Calculations on Fe2CrAl (P4mm) with DFT (r2SCAN) yield a unscreened plasma energy of free electrons of 2.06 eV, a lowest plasmon of 17.69 eV, a sunlight absorbed by an opaque piece of 40 %, a daylight through a 10 nm film of 19 %, a width of hyperbolic range of 0.00 eV and a mean interband ε2 from 800 to 2500 nm of 53.

With DFT (r2SCAN), we obtain for Ti4C2BiAs (P-6m2) a field gradient Vzz (As) of -9.48 ×10²¹ V/m², a field gradient's asymmetry (As) of 0.00, a quadrupole coupling size (As) of 71.3 MHz and a highest NQR line (As) of 35.6 MHz.

With r2SCAN+rVV10, we obtain for C3H7N11O2 (Cc) a nearest neighbours (H–N) of 1.02 Å, a nearest neighbours (O–N) of 1.24 Å, a nearest neighbours (N–N) of 1.28 Å and a nearest neighbours (C–N) of 1.32 Å.

With r2SCAN+rVV10, we obtain for Fr2AgInCl6 (Fm-3m) a band centre from the valence band top (filled shells, Cl 3p) of -2.13 eV.